Computed values

formula	symmetry	system	theory	remark	DOS near E$_F$ (about ±0.2 eV) [states/eV per atom]
Mg$_6$PtAg$_2$ (10-10)	P-3m1	8.1 Å film	r²SCAN	doubtful: the cells may differ in a second way, such as a distortion that only some of them made, so their differences needn't come from the stated change	0.415